We ran r²SCAN on the (10-10) surface plane of Ba6Pt2Au in P-31m (20.5 Å thick film) and found that its E_surf is 0.54 J m-2.

When CaC12 in P6/mmm is calculated with HSE06+D3(BJ), the theoretical E_gap is 0.00 eV. In experiments on CaC12 (simple cubic), the band gap is 0 eV (a metal, no gap).

When LuPtP in P-6m2 is calculated with HSE12s+SOC, the density of states within about 0.2 eV of the Fermi energy is 0.293 states/eV per atom and the mean Fermi speed is 6.929 10⁵ m/s.

When Rh3NiPt3 in Cmcm is calculated with GGA-PBEsol, the magnetic moment per atom is 0.18 μB per atom.